Computed values

harmonic transition-state theory on r²SCAN+rVV10//rev-vdW-DF2 gives hydrogen loss from adsorbed CH₃CH (CH₃CH* → CH₂CH* + H*) on the Ni/Si-terminated NiSi(010) slab with bulk axes b < a < c (remark: the same calculation in rev-vdW-DF2 missed its lab check on barriers; the barrier may be too low, as DFT didn't follow the whole path) a base-10 logarithm of the forward reaction rate constant in s⁻¹ at 200 °C of 1.9, a base-10 logarithm of the forward reaction rate constant in s⁻¹ at 300 °C of 3.7, a base-10 logarithm of the forward reaction rate constant in s⁻¹ at 400 °C of 4.9 and a log10 of the reverse rate constant in s⁻¹ at 300 °C, per site at unit coverages of 2.7.
harmonic transition-state theory on r²SCAN+rVV10//rev-vdW-DF2 gives the surface reaction cyclo[CH₂CH₂CH₂CH₂CH₂CH₂](ads) → cyclo[CH₂CH₂CH₂CH₂CH₂CH](ads) + H(ads) on Mo(321) (remark: the same calculation in rev-vdW-DF2 missed its lab check on barriers) a base-10 logarithm of the forward reaction rate constant in s⁻¹ at 200 °C of 8.6, a base-10 logarithm of the forward reaction rate constant in s⁻¹ at 300 °C of 9.3, a base-10 logarithm of the forward reaction rate constant in s⁻¹ at 400 °C of 9.9, a log10 of the reverse rate constant in s⁻¹ at 300 °C, per site at unit coverages of 0.4 and a log10 of the reaction probability per gas-surface collision at 300 °C of 0.0.
harmonic transition-state theory on rev-vdW-DF2 predicts that CHNH₂(ads) → CHNH(ads) + H(ads) on RhAl(110) with mixed Al/Rh termination (remark: this method missed its lab check on barriers) has a base-10 logarithm of the forward reaction rate constant in s⁻¹ at 200 °C of 6.5, a base-10 logarithm of the forward reaction rate constant in s⁻¹ at 300 °C of 7.7, a base-10 logarithm of the forward reaction rate constant in s⁻¹ at 400 °C of 8.5 and a log10 of the reverse rate constant in s⁻¹ at 300 °C, per site at unit coverages of 3.6.
harmonic transition-state theory on r²SCAN+rVV10//rev-vdW-DF2 predicts that Mo(CO)₂* → Mo(CO)* + CO* on Si-terminated Mo₃Si(110) (remark: the same calculation in rev-vdW-DF2 missed its lab check on barriers; no saddle, as the path falls straight to the products) has a base-10 logarithm of the forward reaction rate constant in s⁻¹ at 200 °C of 7.7, a base-10 logarithm of the forward reaction rate constant in s⁻¹ at 300 °C of 8.5, a base-10 logarithm of the forward reaction rate constant in s⁻¹ at 400 °C of 9.0 and a log10 of the reverse rate constant in s⁻¹ at 300 °C, per site at unit coverages of 9.9.
harmonic transition-state theory on RPBE//rev-vdW-DF2 gives the reaction Zn(C2H5)2Cl* + RuCl3* → Ru(C2H5)Cl3* + Zn(C2H5)Cl* on Ru(0001) (remark: only an estimate, as no saddle converged; a reactant or product has no intact minimum) a log10 of the forward rate coefficient in s⁻¹ per surface site at 200 °C, for unit coverages of the reactants of 11.5, a log10 of the forward rate coefficient in s⁻¹ per surface site at 300 °C, for unit coverages of the reactants of 11.7 and a log10 of the forward rate coefficient in s⁻¹ per surface site at 400 °C, for unit coverages of the reactants of 11.8.
harmonic transition-state theory on RPBE//rev-vdW-DF2 gives SiI₃OC(CH₃)(CHC(CH₃)(O))(a) fragmentation to acac(a) + SiI₃(a) on (111)-oriented NiSi₂ with a terminating layer of Si (acac: acetylacetonate) (remark: a lower, chelated state may have been missed; only an estimate, as no saddle converged) a base-10 logarithm of the forward reaction rate constant in s⁻¹ at 200 °C of 3.6, a base-10 logarithm of the forward reaction rate constant in s⁻¹ at 300 °C of 5.4 and a base-10 logarithm of the forward reaction rate constant in s⁻¹ at 400 °C of 6.7.
harmonic transition-state theory on rev-vdW-DF2 predicts that Al(CH₃)(ads) → Al(ads) + CH₃(ads) on IrAl(110) with mixed Al/Ir termination (remark: this method missed its lab check on barriers; the barrier may be too low, as DFT didn't follow the whole path) has a base-10 logarithm of the forward reaction rate constant in s⁻¹ at 200 °C of -4.8, a base-10 logarithm of the forward reaction rate constant in s⁻¹ at 300 °C of -1.8, a base-10 logarithm of the forward reaction rate constant in s⁻¹ at 400 °C of 0.3 and a log10 of the reverse rate constant in s⁻¹ at 300 °C, per site at unit coverages of 6.0.
harmonic transition-state theory on optB88-vdW//rev-vdW-DF2 gives the elementary step I2_ads → 2 I_ads at the Si-terminated NbSi₂(101̄2) surface (remark: the same calculation in rev-vdW-DF2 missed its lab check on barriers; the saddle is mainly another motion than the bond's breaking) a base-10 logarithm of the forward reaction rate constant in s⁻¹ at 200 °C of 11.9, a base-10 logarithm of the forward reaction rate constant in s⁻¹ at 300 °C of 11.9, a base-10 logarithm of the forward reaction rate constant in s⁻¹ at 400 °C of 11.9, a log10 of the reverse rate constant in s⁻¹ at 300 °C, per site at unit coverages of -10.2 and a log10 of the reaction probability per gas-surface collision at 300 °C of 0.0.
harmonic transition-state theory on r²SCAN+rVV10//rev-vdW-DF2 gives the reaction CH* → C* + H* on Si-terminated TiSi(210) (axes b < c < a) (remark: the same calculation in rev-vdW-DF2 missed its lab check on barriers) a base-10 logarithm of the forward reaction rate constant in s⁻¹ at 200 °C of -2.7, a base-10 logarithm of the forward reaction rate constant in s⁻¹ at 300 °C of 0.0 and a base-10 logarithm of the forward reaction rate constant in s⁻¹ at 400 °C of 2.0.
harmonic transition-state theory on RPBE//rev-vdW-DF2 predicts that CH₃NH₂* -> CH₃NH* + H* on δ-Ni₂Si(100) with Ni termination, in the b < a < c setting has a base-10 logarithm of the forward reaction rate constant in s⁻¹ at 200 °C of -3.3, a base-10 logarithm of the forward reaction rate constant in s⁻¹ at 300 °C of -0.5, a base-10 logarithm of the forward reaction rate constant in s⁻¹ at 400 °C of 1.4, a log10 of the reverse rate constant in s⁻¹ at 300 °C, per site at unit coverages of 2.1 and a log10 of the reaction probability per gas-surface collision at 300 °C of -10.1.
harmonic transition-state theory on RPBE//rev-vdW-DF2 gives SiHI₂(ads) → SiHI(ads) + I(ads) on Si-terminated TaSi₂(101̄2) (remark: no saddle, as the path falls straight to the products) a base-10 logarithm of the forward reaction rate constant in s⁻¹ at 200 °C of 11.7, a base-10 logarithm of the forward reaction rate constant in s⁻¹ at 300 °C of 11.7 and a base-10 logarithm of the forward reaction rate constant in s⁻¹ at 400 °C of 11.7.
harmonic transition-state theory on RPBE//rev-vdW-DF2 gives CHCC(ads) → CCC(ads) + H(ads) on CoAl(110) with mixed Al/Co termination (remark: the program warned about an electronic state) a base-10 logarithm of the forward reaction rate constant in s⁻¹ at 200 °C of 7.1, a base-10 logarithm of the forward reaction rate constant in s⁻¹ at 300 °C of 8.1, a base-10 logarithm of the forward reaction rate constant in s⁻¹ at 400 °C of 8.9 and a log10 of the reverse rate constant in s⁻¹ at 300 °C, per site at unit coverages of 5.5.
harmonic transition-state theory on RPBE//rev-vdW-DF2 predicts that the reaction HCO(a) → CO(a) + H(a) on RhSi(011) in the MnP structure with Si termination (axes b < a < c) has a base-10 logarithm of the forward reaction rate constant in s⁻¹ at 200 °C of 7.7, a base-10 logarithm of the forward reaction rate constant in s⁻¹ at 300 °C of 8.8, a base-10 logarithm of the forward reaction rate constant in s⁻¹ at 400 °C of 9.5 and a log10 of the reverse rate constant in s⁻¹ at 300 °C, per site at unit coverages of 4.2.
harmonic transition-state theory on rev-vdW-DF2 gives SiHI₂(a) → SiI₂(a) + H(a) on the (110) face of CsCl-prototype RuSi terminated by both Ru and Si (remark: this method missed its lab check on barriers) a base-10 logarithm of the forward reaction rate constant in s⁻¹ at 200 °C of 6.0, a base-10 logarithm of the forward reaction rate constant in s⁻¹ at 300 °C of 7.3, a base-10 logarithm of the forward reaction rate constant in s⁻¹ at 400 °C of 8.3 and a log10 of the reverse rate constant in s⁻¹ at 300 °C, per site at unit coverages of 10.1.
harmonic transition-state theory on rev-vdW-DF2 gives the reaction TaCl5* + Al* → TaCl4* + AlCl* on Al-terminated Al3Ta(110) (remark: this method missed its lab check on barriers; a lower path, on which other bonds change too, may exist) a log10 of the forward rate coefficient in s⁻¹ per surface site at 200 °C, for unit coverages of the reactants of 4.3, a log10 of the forward rate coefficient in s⁻¹ per surface site at 300 °C, for unit coverages of the reactants of 5.9 and a log10 of the forward rate coefficient in s⁻¹ per surface site at 400 °C, for unit coverages of the reactants of 6.9.
harmonic transition-state theory on r²SCAN+rVV10//rev-vdW-DF2 gives the reaction HCHO* → CH2* + O* on Sc/Si-terminated ScSi(010) (axes c < a < b) (remark: the same calculation in rev-vdW-DF2 missed its lab check on barriers) a base-10 logarithm of the forward reaction rate constant in s⁻¹ at 200 °C of -0.2, a base-10 logarithm of the forward reaction rate constant in s⁻¹ at 300 °C of 2.2, a base-10 logarithm of the forward reaction rate constant in s⁻¹ at 400 °C of 3.8 and a log10 of the reaction probability per gas-surface collision at 300 °C of 0.0.
harmonic transition-state theory on rev-vdW-DF2 gives CH₃C(CH₂)NH₂(ads) → CH₃C(CH)NH₂(ads) + H(ads) on Si-terminated CoSi₂(111) (remark: this method missed its lab check on barriers) a base-10 logarithm of the forward reaction rate constant in s⁻¹ at 200 °C of 7.7, a base-10 logarithm of the forward reaction rate constant in s⁻¹ at 300 °C of 8.6, a base-10 logarithm of the forward reaction rate constant in s⁻¹ at 400 °C of 9.3, a log10 of the reverse rate constant in s⁻¹ at 300 °C, per site at unit coverages of 6.9 and a log10 of the reaction probability per gas-surface collision at 300 °C of 0.0.
harmonic transition-state theory on rev-vdW-DF2 predicts that NH₃* + O* → NH₂* + OH* over the Al-terminated γ-TiAl (110) surface (remark: this method missed its lab check on barriers; the surface itself rearranges; a lower minimum lies just before the saddle) has a log10 of the forward rate coefficient in s⁻¹ per surface site at 200 °C, for unit coverages of the reactants of -0.5, a log10 of the forward rate coefficient in s⁻¹ per surface site at 300 °C, for unit coverages of the reactants of 1.6 and a log10 of the forward rate coefficient in s⁻¹ per surface site at 400 °C, for unit coverages of the reactants of 3.2.
harmonic transition-state theory on rev-vdW-DF2 gives CH₃CC(O)CCHCHC* + O* -> CH₂CC(O)CCHCHC* + OH* on Ir (111) (remark: this method missed its lab check on barriers) a log10 of the forward rate coefficient in s⁻¹ per surface site at 200 °C, for unit coverages of the reactants of 1.3, a log10 of the forward rate coefficient in s⁻¹ per surface site at 300 °C, for unit coverages of the reactants of 3.4, a log10 of the forward rate coefficient in s⁻¹ per surface site at 400 °C, for unit coverages of the reactants of 4.9 and a log10 of the reverse rate constant in s⁻¹ at 300 °C, per site at unit coverages of 3.3.
harmonic transition-state theory on rev-vdW-DF2 gives decomposition of adsorbed CHC to adsorbed CH and adsorbed atomic carbon on Al/Sc-terminated Al₃Sc(111) (remark: this method missed its lab check on barriers) a base-10 logarithm of the forward reaction rate constant in s⁻¹ at 200 °C of 1.6, a base-10 logarithm of the forward reaction rate constant in s⁻¹ at 300 °C of 3.7 and a base-10 logarithm of the forward reaction rate constant in s⁻¹ at 400 °C of 5.1.
harmonic transition-state theory on r²SCAN+rVV10//rev-vdW-DF2 predicts that surface decomposition of WO₂Cl* to WOCl* + O* on the Si termination of tetragonal-phase WSi₂(112) (remark: the same calculation in rev-vdW-DF2 missed its lab check on barriers; the saddle has no imaginary mode on a rigid slab) has a base-10 logarithm of the forward reaction rate constant in s⁻¹ at 200 °C of -1.3, a base-10 logarithm of the forward reaction rate constant in s⁻¹ at 300 °C of 1.2 and a base-10 logarithm of the forward reaction rate constant in s⁻¹ at 400 °C of 2.9.
harmonic transition-state theory on RPBE//rev-vdW-DF2 predicts that the surface reaction H₂O(ads) + O(ads) → 2 OH(ads) on Cu(111) (remark: a lower minimum lies just before the saddle) has a log10 of the forward rate coefficient in s⁻¹ per surface site at 200 °C, for unit coverages of the reactants of 11.7, a log10 of the forward rate coefficient in s⁻¹ per surface site at 300 °C, for unit coverages of the reactants of 11.7 and a log10 of the forward rate coefficient in s⁻¹ per surface site at 400 °C, for unit coverages of the reactants of 11.6.
harmonic transition-state theory on optB88-vdW//rev-vdW-DF2 predicts that the elementary step CH₂CH* → CH₂* + CH* on CoSi(100) with mixed Co/Si termination (remark: the same calculation in rev-vdW-DF2 missed its lab check on barriers) has a base-10 logarithm of the forward reaction rate constant in s⁻¹ at 200 °C of -3.5, a base-10 logarithm of the forward reaction rate constant in s⁻¹ at 300 °C of -0.6, a base-10 logarithm of the forward reaction rate constant in s⁻¹ at 400 °C of 1.5 and a log10 of the reverse rate constant in s⁻¹ at 300 °C, per site at unit coverages of 4.8.
harmonic transition-state theory on rev-vdW-DF2 predicts that the surface reaction CH₃CHCH₂_ads → CH₂CHCH₂_ads + H_ads on Rh(111) with 4.0 × 10¹⁴ cm⁻² of preadsorbed CH₃C (1.01 nm² cell) (remark: this method missed its lab check on clean surfaces' barriers) has a base-10 logarithm of the forward reaction rate constant in s⁻¹ at 200 °C of 9.9, a base-10 logarithm of the forward reaction rate constant in s⁻¹ at 300 °C of 10.4, a base-10 logarithm of the forward reaction rate constant in s⁻¹ at 400 °C of 10.7 and a log10 of the reverse rate constant in s⁻¹ at 300 °C, per site at unit coverages of 5.2.